We ran r²SCAN on the palladium scandium tungsten oxide PdSc₇W₁₂O₄₈ (P1) and found that its density ρ is 4.56 g cm⁻³, its ΔE vs. competing phases is 21 meV atom⁻¹ and its E_coh is 6.53 eV per atom. We ran r2SCAN+rVV10, against HSE06's band edges on the N_S defect in 2H-WS₂ and found that its EA − EV is 0.16 eV and its ionization energy of the deepest defect level, measured from the nearer band edge is 0.16 eV. We ran r²SCAN on the (111) face of scandium zirconium oxide Sc₃ZrO (P4/mmm) and found that its workfunction is 3.78 eV. When the (10-11) surface of Cu4SbP10 (R3m) is calculated with r²SCAN (remark: on the CuP3 side of (10−11), next to P), the dissociation barrier of adsorbed H₂ (r2SCAN) is 1.23 eV, the energy barrier for dissociating gaseous H₂ on the surface (r²SCAN) is 1.026 eV, the EFS(H₂ dissociation, adjacent fragments, r²SCAN) is 0.19 eV and the ETS(H₂ dissociation, r²SCAN) is 1.03 eV. When Cr on In's site in CdInPS (R3m) is calculated with the study of a defect (r2SCAN+rVV10, along one configuration coordinate), the full width at half maximum of the defect emission at room temperature is 0.30 eV and the defect Huang-Rhys factor S is 8.8. When the (0001) face of Mn-Pd-Sn compound Mn₃Pd₅Sn₂ (R3̄m) is calculated with r²SCAN, the E_surf is 1.34 J m⁻². We ran the study of adsorption in HSE06+D4 (starting from r2SCAN's structures) on the (010) surface of Cu2CdSiSeS3 (Cm) (remark: at this coverage) and found that its E_ads(H) from HSE06+D4 is 0.66 eV. We ran r²SCAN on Sc4TaN5 (Immm) and found that its net magnetization is 0.00 μ_B/atom. When the (101̄1) face of Fe-Ga compound FeGa (P6/mmm) is calculated with r²SCAN, the E_surf is 1.89 J m⁻². We ran r2SCAN+rVV10 on the barium lanthanum gallium oxide BaLaGaO₄ (P2₁2₁2₁) and found that its net magnetization is 0.00 μ_B/atom. We ran r2SCAN+rVV10 on the rubidium titanium selenide RbTiSe₂ (R3̄m) and found that its density ρ is 4.84 g cm⁻³, its ΔE vs. competing phases is 47 meV atom⁻¹, its E_coh is 4.19 eV per atom and its total DOS at the Fermi energy is 0.30 per eV per atom. When the (001) surface of LaBiOSe2 (P4/nmm) is calculated with r2SCAN+rVV10, the valence band maximum below the vacuum level is 5.37 eV.